First-principles data

cubic WCr₂ (Fd3̄m), neutral missing W atom (VW), 24-atom cell, Cr-rich by MACE-MPA-0 (machine-learned potential) -> formation enthalpy 4.13 eV
ZrTaSi (P4/nmm), neutral Ta vacancy, 24-atom cell, from the pure elements by HSE06 (remark: doubtful: it includes the strain energy of another functional's geometry) -> formation enthalpy 2.50 eV
trigonal MgZn₅Se₂Te₄ (P3m1), neutral missing Zn atom (VZn) (site 2 of 5), 36-atom cell, from the pure elements by TM (remark: doubtful: it includes the strain energy of another functional's geometry) -> formation enthalpy 2.06 eV
Zr4Ru (I4/m), neutral Ru-on-Zr antisite, 25-atom cell, Ru-rich by r2SCAN -> formation enthalpy -0.24 eV
tetragonal La₂Ag₃CuAl₄ (P4̄m2), neutral La antisite on the Al site (LaAl) (site 1 of 3), 40-atom cell, from the pure elements by HSE06 (remark: doubtful: it includes the strain energy of another functional's geometry) -> formation enthalpy 1.16 eV
monoclinic Sc₅AsTe₅ (C2/m), neutral missing Sc atom (VSc) (site 3 of 3), 33-atom cell, from the pure elements by SevenNet-l3i5 (machine-learned potential) -> formation enthalpy 1.85 eV
Y8As4PSe3 (R-3m), neutral Se-on-As antisite (site 2 of 2), 32-atom cell, from the pure elements by HSE06 (remark: doubtful: it includes the strain energy of another functional's geometry) -> formation enthalpy -0.26 eV
Sn5Ge6Si5 (P3m1), neutral Sn vacancy (next to 3 Ge and 1 Si), 64-atom cell, from the pure elements by r2SCAN -> formation enthalpy 2.49 eV
tetragonal ZrTiN₂ (I4₁/amd), neutral Zr antisite on the Ti site (ZrTi), 32-atom cell, from the pure elements by r2SCAN+SOC -> formation enthalpy -0.05 eV
rhombohedral In₆AlAs₆Sb (R3m), neutral As antisite on the In site (AsIn) (site 3 of 6), 42-atom cell, from the pure elements by PBEsol (remark: doubtful: it relaxed to a cell whose proportions differ from the given one's by over 8%) -> formation enthalpy 1.02 eV
monoclinic MgCdZn₄O₆ (Pm), neutral missing O atom (VO) (site 6 of 6), 24-atom cell, from the pure elements by r2SCAN -> formation enthalpy 3.46 eV
monoclinic In₆Al₂N₅P₃ (Cm), neutral interstitial N (Nᵢ), 32-atom cell, from the pure elements by PBEsol -> formation enthalpy 2.29 eV